Calculated properties

Co3Sn2 [R-3m] by r2SCAN -> N(EF) including spin-orbit coupling 0.46 per eV per atom
Hf2NbZn [P4/mmm] by r2SCAN -> N(EF) including spin-orbit coupling 1.07 per eV per atom, cohesive energy with SOC 5.05 eV/atom
AlIrCa [Pnma, no. 62] by r2SCAN -> N(EF) including spin-orbit coupling 0.43 per eV per atom, cohesive energy with SOC 4.72 eV/atom
Rh4IrIn5 [P4/mmm] by r2SCAN -> N(EF) including spin-orbit coupling 0.31 per eV per atom
Th2AuSi3 [P-6m2] by r2SCAN -> N(EF) including spin-orbit coupling 0.36 per eV per atom
Sn2CuSc6 [P-62m, no. 189] by r2SCAN -> N(EF) including spin-orbit coupling 0.64 per eV per atom
Ba2MnTaS6 [Fm-3m] by r2SCAN -> N(EF) including spin-orbit coupling 0.35 per eV per atom
Sc2PtCuGa4 [Amm2] by r2SCAN -> N(EF) including spin-orbit coupling 0.29 per eV per atom